LuO3Y (space group No. 10); HSE06+BSE; refractive index at 589 nm with excitons: 2.138
orthorhombic ZnSiN2 (space group Pna21), +1% biaxial strain in the (001) plane; HSE06+BSE; refractive index at 589 nm with excitons: 2.303; vs experiment: ZnSiN2 (Pna21): refractive index = 2.18 (film, at 676.4 nm, in the basal plane, TM guided mode, assumed to be n_y)
Al6BGaN8 (space group No. 216), pressure: 3 GPa; HSE06+BSE; refractive index at 589 nm with excitons: 2.224
O4SnZr (space group No. 14); HSE06+BSE; refractive index at 589 nm with excitons: 2.107
GeN4Si2 (space group No. 227); HSE06+BSE; refractive index at 589 nm with excitons: 2.335
BrIO2Y2 (space group No. 99); HSE06+BSE; refractive index at 589 nm with excitons: 2.277
At2HY (space group No. 194); HSE06+BSE; refractive index at 589 nm with excitons: 2.764
YSc2GaN4 (space group Pmm2); HSE06+BSE; refractive index at 589 nm with excitons: 2.654
CdMgO2 (space group No. 59), in the MgZnO2 lattice; HSE06+BSE; refractive index at 589 nm with excitons: 2.049
MgO2Zn (space group No. 59), +1.5% (100) biaxial strain; HSE06+BSE; refractive index at 589 nm with excitons: 1.986
O2Zr (space group No. 137), applied [100]–[001] shear of +4.5%; HSE06+BSE; refractive index at 589 nm with excitons: 2.336; vs experiment: O2Zr (tetragonal, P42/nmc): refractive index = 2.05 (film, visible region, approximate)
GeO8Ti3 (space group No. 10); HSE06+BSE; refractive index at 589 nm with excitons: 2.535